We ran MS-PBEl on tetragonal Ga₇P₅As₂ (I-4m2, No. 119) (remark: doubtful: it includes the strain energy of another functional's geometry) and found that its formation enthalpy is -0.38 eV per atom. When tetragonal Fe₂Rh₅Cu (I4/mmm, No. 139) is calculated with MACE-MPA-0 (machine-learned potential), the formation enthalpy is -0.01 eV per atom. When monoclinic ordered HgGa₀.₅Al₀.₅Cl₂ (Cm, No. 8) is calculated with r2SCAN meta-GGA, the incompressibility is 11 GPa. We ran HLE16 on rhombohedral In₄Al₃Sb₇ (R3m, No. 160) (R3m ordering, 29% unlike pairs) (remark: doubtful: the gap is so narrow that the bands may be inverted) and found that its orientationally averaged effective hole mass (harmonic average) is 0.065 m_0. When monoclinic SrMg₃PbN₄ (Cm, No. 8) is calculated with DFT (PBEsol), the incompressibility is 91 GPa. We ran HSE06+BSE on tetragonal GdVO₄ (I4₁/amd, No. 141) (ε_biax = +1.5% in the (100) plane) (remark: doubtful) and found that its ground-state direct-exciton binding energy is 1.397 eV, its spectral position of the lowest-energy bright exciton is 3.804 eV and its refractive index at λ = 589 nm from the Bethe–Salpeter equation is 2.147. We ran r2SCAN meta-GGA on monoclinic BaSbAs (P2₁/m, No. 11) (uniaxially strained by -1% along [001]) and found that its volume per atom is 32.7 Å3/atom. When tetragonal V₅RhSi₂ (P-4m2, No. 115) is calculated with DFT (PBEsol), the near-Fermi-level density of states (DOS, window half-width ≈ 0.2 eV) is 0.687 states/eV per atom. We ran HSE06 hybrid DFT on tetragonal Rb₂SnH₅F (I4mm, No. 107) and found that its calculated VBM–CBM gap is 2.95 eV. When triclinic C₁₆H₄Cl₄N₄ (P-1, No. 2) (ε_biax = +1% in the (010) plane) is calculated with r²SCAN+D3(BJ), the length of lattice vector a is 5.808 Å, the lattice parameter b is 6.057 Å, the c lattice constant is 10.50 Å, the density ρ is 1.851 g/cc, the average nearest-neighbor distance is 1.318 Å and the shortest H–X distance (X in the first shell) is 1.081 Å. When Sr3MgO4 (Pm-3m) is calculated with r2SCAN meta-GGA, the modulus of rigidity (Hill average) is 66.67 GPa, the Young's modulus (Voigt–Reuss–Hill average) is 164.4 GPa, the c11 is 201.9 GPa, the c12 is 52.87 GPa and the c44 is 61.90 GPa. When tetragonal Ca₂CrO₄ (I4/mmm, No. 139) ([110], [001] shear strain component = +1.5%) is calculated with DFT (PBEsol), the calculated VBM–CBM gap is 0.00 eV. When rhombohedral Hg₃Be₂S₅ (R3m, No. 160) (uniaxially strained by -2% along [0001]) is calculated with PET-OMat-S (machine-learned potential), the volume per atom is 21.4 Å3/atom. When monoclinic ordered Cd₂SnS₁.₅Se₁.₅ (Cm, No. 8) is calculated with r2SCAN meta-GGA, the lowest zone-center optical phonon frequency (negative if imaginary) is 33.67 cm^-1. We ran HSE06 hybrid DFT on monoclinic Fe₂Se₃O₁₂ (P2₁/c, No. 14) (remark: not the ground state) and found that its calculated VBM–CBM gap is 3.78 eV. When GeBr4 (C2/c) (at 8 GPa) is calculated with r2SCAN meta-GGA, the electron band mass is 1.02 m_0. When Co5PdMn2 (R3m) is calculated with SevenNet-l3i5 (machine-learned potential), the c11 is 372.0 GPa, the c12 is 246.7 GPa, the c13 is 83.28 GPa, the c33 is 346.6 GPa and the c44 is -52.00 GPa. When tetragonal SrAuZn₂Ga (I4mm, No. 107) is calculated with DFT (PBEsol), the formation enthalpy is -0.44 eV per atom. When trigonal ordered Cs₀.₅K₀.₅SnAs (P3m1, No. 156) is calculated with PET-OMat-S+D3(BJ) (machine-learned potential), the modulus of rigidity (Hill average) is 15.35 GPa, the Young's modulus (Voigt–Reuss–Hill average) is 38.72 GPa, the c11 is 47.44 GPa, the c12 is 20.51 GPa, the c13 is 16.10 GPa and the c33 is 43.91 GPa. When rhombohedral ordered Bi₂S₁.₅Te₁.₅ (R3m, No. 160) is calculated with r²SCAN+D3(BJ), the formation enthalpy is -0.38 eV per atom. We ran DFT (PBEsol) on cubic PtN₂ (Pa-3, No. 205) (ε_biax = -1.5% in the (111) plane) and found that its orientationally averaged effective hole mass (harmonic average) is 0.281 m_0, its energy difference ΔE with respect to the unstrained lattice is 7.199 meV atom⁻¹ and its average in-plane stress (σxx + σyy)/2 (tensile > 0) is -8.496 GPa. We ran DFT (PBEsol) on NbMn2Fe (P4/mmm) and found that its lowest zone-center optical phonon frequency (negative if imaginary) is 161.1 cm^-1. When cubic C₄H₁₂Br₄FeAs (F-43m, No. 216) (at 3 GPa) is calculated with r²SCAN+rVV10, the volume per atom is 12.5 Å3/atom. We ran rev-vdW-DF2 on monoclinic ordered MoReS₀.₅Se₃.₅ (Cm, No. 8) and found that its volume per atom is 20.1 Å3/atom. When B2 VRu (Pm-3m) (at 4 GPa) is calculated with HISS, the near-Fermi-level density of states (DOS, window half-width ≈ 0.2 eV) is 1.107 states/eV per atom and the mean carrier speed at the Fermi energy is 4.375 10⁵ m/s. When tetragonal V₅CoGe₂ (P-4m2, No. 115) (constrained to the V₅CoSi₂ lattice) is calculated with r2SCAN meta-GGA, the near-Fermi-level density of states (DOS, window half-width ≈ 0.2 eV) is 0.716 states/eV per atom. When cubic SnSTe (F-43m, No. 216) (constrained to the ReSTe lattice) is calculated with DFT (PBEsol), the Poisson's ratio (Voigt–Reuss–Hill average) is 0.426, the longitudinal sound velocity vl (polycrystalline) is 4.444 km/s, the polycrystalline transverse sound velocity is 1.595 km/s and the ΘD (elastic) is 195.5 K. When rhombohedral ordered Ge₀.₅Sn₀.₅S₀.₇₅Se₀.₂₅ (R-3m, No. 166) is calculated with PET-OMAD-S (machine-learned potential), the lowest zone-center optical phonon frequency (negative if imaginary) is -66.83 cm^-1. When InAl5P2As4 (P3m1) (-1.5% biaxial strain in the (0001) plane, other dimensions held) is calculated with r2SCAN meta-GGA, the strong optical absorption onset E_onset at 10 μm⁻¹ is 3.115 eV, the reflectance at 589 nm is 27.98 %, the RI at 589 nm is 3.244, the optical constant k at λ = 589 nm is 0.062, the RI at 193 nm is 1.574 and the optical constant k at λ = 193 nm is 2.861. When rhombohedral LiAg₂PCl₆ (R3, No. 146) is calculated with PBEsol+D3, the calculated Eg^dir is 2.914 eV. We ran DD-r²SCANH on orthorhombic GaN (Fmm2, No. 42) and found that its calculated Eg^dir is 3.183 eV. As measured, GaN (2H, P63mc) has a band gap of 3.5 eV (2 K, gap at Gamma). When monoclinic ordered Hf₀.₆Ti₀.₄SSe (Cm, No. 8) (-3% biaxial strain parallel to (010), zero out-of-plane strain) is calculated with rVV10, the near-Fermi-level density of states (DOS, window half-width ≈ 0.4 eV) is 0.260 states/eV per atom, the energy difference ΔE with respect to the unstrained lattice is 13.46 meV atom⁻¹ and the average in-plane stress (σxx + σyy)/2 (tensile > 0) is -3.324 GPa.